First-principles data

- CsK3F4 (Pm-3m, no. 221): PET-MAD-S 1.6+D3(BJ) (machine-learned potential) excess enthalpy over a mechanical mixture of Fm-3m CsF and Fm-3m KF 60.00 meV per atom